{"formula": "alpha-germanium telluride", "sg": "R3m, No. 160", "xc": "HSE03", "calculated smallest valence-to-conduction band gap at the same k-point [eV]": 0.693}